| compound | symmetry | system | method | remark | self-trapping energy [eV] |
|---|---|---|---|---|---|
| Ag<sub>2</sub>GaInTe<sub>4</sub> | I-4, no. 82 | small hole polaron | r²SCAN+rVV10 | no self-trapped carrier was found | 0.00 |